Simulation summary

cubic perovskite cesium calcium tribromide, [001] axis strained uniaxially by +0.5% / DFT (PBEsol) (remark: without LO-TO splitting) / highest phonon wavenumber at q = 0 (without LO–TO splitting) 208 1/cm
tetragonal Ga₂CuAgSe₄ (space group I4̄), under 4 GPa pressure / DFT (PBEsol) (remark: without LO-TO splitting) / highest phonon wavenumber at q = 0 (without LO–TO splitting) 268 1/cm
rhombohedral Ga₆InP₇ (space group R3m), (0001) biaxial strain, ε = +1% / r2SCAN meta-GGA (remark: without LO-TO splitting) / highest phonon wavenumber at q = 0 (without LO–TO splitting) 388 1/cm
tetragonal InAgI₄ (space group I4̄), under 3 GPa pressure / DFT (PBEsol) (remark: without LO-TO splitting) / highest phonon wavenumber at q = 0 (without LO–TO splitting) 186 1/cm
orthorhombic ordered Mo₀.₂₅W₀.₇₅ (space group Immm), (010) biaxial strain, ε = +2% / EAM (force field) (remark: without LO-TO splitting) / highest phonon wavenumber at q = 0 (without LO–TO splitting) 240 1/cm
orthorhombic MgSiSb₂ (space group Pna2₁) / r2SCAN meta-GGA (remark: without LO-TO splitting) / highest phonon wavenumber at q = 0 (without LO–TO splitting) 348 1/cm
monoclinic Nb₂S₅ (space group C2/c) / r2SCAN meta-GGA (remark: without LO-TO splitting) / highest phonon wavenumber at q = 0 (without LO–TO splitting) 464 1/cm
monoclinic NbTaIn₂O₈ (space group P2), (010) biaxial strain, ε = -0.75% / DFT (PBEsol) (remark: without LO-TO splitting) / highest phonon wavenumber at q = 0 (without LO–TO splitting) 803 1/cm
orthorhombic columbium (space group Fddd), (010) biaxial strain, ε = +0.75% / PET-OMAD-S (machine-learned potential) (remark: without LO-TO splitting) / highest phonon wavenumber at q = 0 (without LO–TO splitting) 205 1/cm
tetragonal digallium pentatelluride (space group I4/m), [100] axis strained uniaxially by +2.25% / DFT-LDA (remark: without LO-TO splitting) / highest phonon wavenumber at q = 0 (without LO–TO splitting) 231 1/cm
monoclinic PtV (space group P2₁/m), lattice fixed to that of VNi / r2SCAN meta-GGA (remark: without LO-TO splitting) / highest phonon wavenumber at q = 0 (without LO–TO splitting) 374 1/cm
Ga3AlP2Sb2 (space group P3m1), -2% uniaxial strain along [11-20] / DFT (PBEsol) (remark: without LO-TO splitting) / highest phonon wavenumber at q = 0 (without LO–TO splitting) 419 1/cm
rhombohedral Mo₆Ta (space group R3̄m), (0001) biaxial strain, ε = +1% / EAM (force field) (remark: without LO-TO splitting) / highest phonon wavenumber at q = 0 (without LO–TO splitting) 248 1/cm
rhombohedral Ga₅PAsSb₃ (space group R3m) / r2SCAN meta-GGA (remark: without LO-TO splitting) / highest phonon wavenumber at q = 0 (without LO–TO splitting) 346 1/cm
triclinic AlGaZnSeTe₃ (space group P1) / HSE06 hybrid DFT (remark: without LO-TO splitting) / highest phonon wavenumber at q = 0 (without LO–TO splitting) 340 1/cm
rhombohedral SnIn₂CaO₆ (space group R3), under 9 GPa pressure / HSE06 hybrid DFT (remark: without LO-TO splitting) / highest phonon wavenumber at q = 0 (without LO–TO splitting) 673 1/cm
tetragonal Au₂RhRu (space group I4̄m2) / SevenNet-0 (machine-learned potential) (remark: without LO-TO splitting) / highest phonon wavenumber at q = 0 (without LO–TO splitting) 149 1/cm
CaMgIn (space group P4/nmm), at 2 GPa / DFT (PBEsol) (remark: without LO-TO splitting) / highest phonon wavenumber at q = 0 (without LO–TO splitting) 255 1/cm
orthorhombic GaLaCaSi (space group Amm2) / DFT (PBEsol) (remark: without LO-TO splitting) / highest phonon wavenumber at q = 0 (without LO–TO splitting) 288 1/cm
hexagonal PtMn₃ (space group P6₃/mmc) / HSE12s (remark: doubtful: a missing or small moment may come from starting with too little spin, or none; without LO-TO splitting) / highest phonon wavenumber at q = 0 (without LO–TO splitting) 341 1/cm
cubic tetrafluorogermane (space group I4̄3m), under 2 GPa pressure / HSE06+D3 (remark: without LO-TO splitting) / highest phonon wavenumber at q = 0 (without LO–TO splitting) 762 1/cm
tetragonal InPt₂Fe (space group P4/mmm) / HSE06 hybrid DFT (remark: not the ground state; without LO-TO splitting) / highest phonon wavenumber at q = 0 (without LO–TO splitting) 230 1/cm
LaPtGe2Al (space group I4mm), on the lattice of LaPtGe2Si / SevenNet-l3i5 (machine-learned potential) (remark: without LO-TO splitting) / highest phonon wavenumber at q = 0 (without LO–TO splitting) 353 1/cm
tetragonal Nb₂YGe₂ (space group I4/mmm) / DFT-LDA (remark: without LO-TO splitting) / highest phonon wavenumber at q = 0 (without LO–TO splitting) 290 1/cm
orthorhombic SnRuMg (space group Pmmm), lattice fixed to that of MgRuGa / DFT (PBEsol) (remark: without LO-TO splitting) / highest phonon wavenumber at q = 0 (without LO–TO splitting) 375 1/cm
orthorhombic Hg₃SnSe₂Te₂ (space group Fmm2), lattice fixed to that of SnPb₃Se₂Te₂ / r2SCAN meta-GGA (remark: without LO-TO splitting) / highest phonon wavenumber at q = 0 (without LO–TO splitting) 173 1/cm
trigonal Sr₂RaSe₃ (space group P3̄m1) / vdW-DF2 (remark: without LO-TO splitting) / highest phonon wavenumber at q = 0 (without LO–TO splitting) 168 1/cm
cubic Sc₄As₃Se (space group Pm3̄m) / DFT (PBEsol) (remark: without LO-TO splitting) / highest phonon wavenumber at q = 0 (without LO–TO splitting) 258 1/cm
tetragonal BeMgGe₂P₄ (space group I4̄), (110) biaxial strain, ε = -1% / DFT (PBEsol) (remark: without LO-TO splitting) / highest phonon wavenumber at q = 0 (without LO–TO splitting) 543 1/cm
ZrAuAl2 (space group P4/mmm) / DFT (PBEsol) (remark: without LO-TO splitting) / highest phonon wavenumber at q = 0 (without LO–TO splitting) 324 1/cm
rhombohedral ordered Sn₀.₅Ge₂.₅C (space group R3m) / PET-OMAD-S (machine-learned potential) (remark: without LO-TO splitting) / highest phonon wavenumber at q = 0 (without LO–TO splitting) 810 1/cm
trigonal CdMgSSe (space group P3m1), under 2 GPa pressure / DFT (PBEsol) (remark: without LO-TO splitting) / highest phonon wavenumber at q = 0 (without LO–TO splitting) 336 1/cm